| Crystal | Space group | Case | experiment | Method | Remark | Result |
|---|---|---|---|---|---|---|
| nickel indium aluminum oxide (NiIn2AlO6) | No. 146 | - | - | PBEsol+SOC | - | density of electronic states g(E) within roughly 0.2 eV on either side of the Fermi level 0.391 states/eV per atom; maximum local spin moment 0.767 μ_B; magnitude of the largest atomic orbital magnetic moment 0.053 μ_B |
| magnesium cadmium sulfide (Mg2Cd5S7) | No. 160 | - | - | HSE | - | computed lowest direct bandgap 2.511 eV |
| CaTiSeO6 | No. 162 | - | - | r²SCAN | - | V/N 12.6 Å^3/atom |
| ordered GeS0.5Se0.5Te | No. 3 | constrained to the Sn2SSeTe2 lattice | - | B1WC | - | optical absorption threshold at 10 per micron 1.471 eV; reflectance at 589 nm 50.64 %; real refractive index (589 nm) 4.395; extinction coefficient k at 589 nm 2.551; real refractive index (193 nm) 1.530; extinction coefficient k at 193 nm 1.951 |
| indium gallium aluminum arsenide (In3GaAl2As6) | No. 8 | (001) in-plane biaxial strain of +1.2% | - | HSE | - | optical absorption threshold at 10 per micron 2.454 eV; reflectance at 589 nm 31.01 %; real refractive index (589 nm) 3.499; extinction coefficient k at 589 nm 0.216; real refractive index (193 nm) 1.797; extinction coefficient k at 193 nm 2.673 |
| Cd3HgZn4Se8 | R3m | - | - | GGA-PBEsol | - | V/N 25.3 Å^3/atom |
| Fe-Pt-Ni compound Fe2Pt5Ni3 | No. 12 | - | - | GGA-PBEsol | - | density of electronic states g(E) within roughly 0.2 eV on either side of the Fermi level 0.983 states/eV per atom; spin polarization near EF -38.26 %; maximum local spin moment 3.001 μ_B |
| chromium tungsten phosphide (CrWP8) | No. 5 | - | - | HSE | - | density of electronic states g(E) within roughly 0.2 eV on either side of the Fermi level 0.027 states/eV per atom |
| Cu2GeTe3 | Cm | - | Cu2GeTe3 (phase not stated): formation enthalpy = -0.159 eV/atom (298 K, EMF) | MACE-MPA-0 (machine-learned potential) | - | formation enthalpy -0.09 eV per atom |
| Co-Pt-Al compound CoPtAl6 | No. 187 | - | - | MACE-MPA-0 (machine-learned potential) | - | lowest optical-branch frequency at the BZ center (negative for an imaginary mode) 67.02 cm^-1 |
| Ta-Nb-Co-Al compound TaNbCo3Al3 | No. 99 | - | - | r²SCAN | doubtful: the average over energy may be far from the value at the Fermi level itself, and can even change the other way | density of electronic states g(E) within roughly 0.2 eV on either side of the Fermi level 0.833 states/eV per atom |
| platinum silicide (Pt2Si3) | No. 194 | - | - | AM05 | - | density of electronic states g(E) within roughly 0.2 eV on either side of the Fermi level 0.294 states/eV per atom |
| Chevrel-phase NpMo6Se8 | - | (0001) in-plane biaxial strain of +1.5% | - | HSE | - | maximum local spin moment 3.320 μ_B |
| Ag2SnCl6 | R-3 | -2% biaxial strain in the (0001) plane | - | PET-OMAD-S+D3(BJ) (machine-learned potential) | - | V/N 22.0 Å^3/atom |
| ordered GaI0.5Br0.5 | No. 12 | - | - | r²SCAN+D3(BJ) | - | formation enthalpy -0.66 eV per atom |
| HfZr3O8 | P1 | -0.75% biaxial strain in the (001) plane | - | r²SCAN | - | distance from O to its farthest first-shell neighbor 2.259 Å; ε⊥ (normal to the (001) plane) 0.510 % |